First-principles data

Formula, Space group, System, Method, Remark, Result
wurtzite cadmium(II) selenide, -, boron incorporated on the selenium sublattice, DFT-HSE06, a further charge may be stable, highest stable charge 3 e; lowest stable charge -1 e
reactant complex (RC) for the ligand-exchange reaction Ti(CH3)Cl3 + BH3 → TiH(CH3)Cl2 + BH2Cl in the gas phase, -, singlet spin state, ωB97X-D3(BJ), -, C-B Mayer bond order (additional bond between the two reactants) 0.94; total Hirshfeld charge on the first reactant's atoms 0.10 e
HfZrO4, Pc, "F on O's site, an ordered alloy, in its lowest form at each charge", DFT-HSE06, the supercell may bias an open shell's anisotropy; not checked against measurements, transition level above the valence band top at a hydrostatic volume change of -1.5% (0/-1) 5.370 eV; transition level above the valence band top at a hydrostatic volume change of +1.5% (0/-1) 5.294 eV; transition level above the valence band top at -1% strain under uniaxial stress along [100] (0/-1) 5.318 eV; transition level above the valence band top at +1% strain under uniaxial stress along [100] (0/-1) 5.348 eV
"Si3N4 (amorphous, 4.3 F and 4.3 NH per nm² of surface)", -, "reaction F* + RuO4 → RuO4F* (bound by one of its O in the place of that F), supercell area of 1.16 nm²", r2SCAN+rVV10, one patch of a glass that a learned potential made; the slab has a lower form, Bader charge of the reacting Si atom at the transition state 3.25 e; Bader charge of the reacting F atom at the transition state -0.75 e; Bader charge of the reacting Ru atom at the transition state 2.40 e; Bader charge of the reacting O atom at the transition state -1.25 e
gas-phase dissociation RuMeF2 → RuMeF + F, -, -, r2SCAN-D4//ωB97X-D3(BJ), not checked against measurements, bond dissociation energy at 0 K 4.95 eV
"Ti(NMe2)4 adsorbed on bare Si(100), with buckled dimers (p(2×2))", -, molecularly adsorbed at 0.85 per nm², RPBE-D3//r2SCAN+rVV10, "the same calculation in r2SCAN+rVV10 missed its lab check; partly dissociated, with a bond stretched by over 18%", adsorption energy (negative if bound) -2.89 eV
amorphous InGaZnO4 (cooled at 270 K/ps), -, "O atom (bonded to 2 In and 2 Zn; 3.55 Å from the defect) at interstitial H (charge -1; as a hydroxyl; nearest metals Zn at 2.6 Å, In at 2.6 Å, In at 2.7 Å, Ga at 3.0 Å and In at 3.4 Å)", LAK on r2SCAN geometries, "such values missed their lab check; a learned potential made the glass; metals trap two of the electrons, and in HSE06 such forms are almost never as stable as charge +1", quadrupole coupling C_Q of ¹⁷O 2.77 MHz
organosilicate glass (SiCOH) with two methyl groups to three Si (modelled as Si27C18O45H54), -, "reaction Si-O + NH3 → Si-NH2 + H-O of one molecule with one Si-O bond, at one 1.61 Å bond picked as typical, with the attacked Si bonded to 4 O, and the leaving O to 2 Si at an angle of 139° to the bond", r2SCAN+rVV10, this method missed its lab check on reaction energies; the glass is a bond-switching model, "reaction energy (from the free gas and the empty glass, negative if favourable) 0.70 eV"
wurtzite-type GaN with scandium substituted on 37.5% of the cation sites, -, "σ = 0, Ga30Sc18N48 SQS (one configuration), lowest path found for P reversal of 48 f.u., no constraint on the path", HSE06 on r2SCAN+rVV10 geometries, -, calculated band gap (at the transition state) 3.34 eV
surface reaction HCHO* → HCO* + H* on the Ni-terminated δ-Ni2Si(100) surface (axes b < a < c), -, -, harmonic transition-state theory on rev-vdW-DF2, this method missed its lab check on barriers, "log10 of the forward rate constant in s⁻¹ (200 °C) 11.1; log10 of the forward rate constant in s⁻¹ (300 °C) 11.4; log10 of the forward rate constant in s⁻¹ (400 °C) 11.7; log10 of the backward rate constant in s⁻¹ (300 °C, per site at unit coverages) 9.3; log10 of the reaction probability per collision from the gas (300 °C) 0.0"
gaseous LuI3⁻, -, "doublet, anion of: lutetium triiodide", ωB97X-D3(BJ), -, harmonic wavenumber (mode 1 of 6 in ascending order) 29 cm-1; harmonic wavenumber (mode 2 of 6 in ascending order) 30 cm-1; harmonic wavenumber (mode 3 of 6 in ascending order) 32 cm-1; harmonic wavenumber (mode 4 of 6 in ascending order) 142 cm-1; harmonic wavenumber (mode 5 of 6 in ascending order) 180 cm-1; harmonic wavenumber (mode 6 of 6 in ascending order) 180 cm-1
Ruddlesden-Popper phase Sr3Ti2O7 with 2 Zr substituted for Ti in a cell of 2 formula units, -, "lowest arrangement found, stress-free, space group P21, the ideal Ruddlesden-Popper cell's axes a ≤ b, single domain at 0 K and fixed strain", DFT (LDA), "the same calculation in r2SCAN+rVV10 missed its lab check; functionals disagree on whether it's polar; the cell is polar, so this may be a frozen ferroelectric's response", mean static permittivity 48.2; static permittivity along a 61.2; static permittivity along b 61.2; static permittivity along c 22.2